Simulation summary

CsKF₂ (space group P4/mmm) by DFT-PBEsol → formation energy -2.63 eV per atom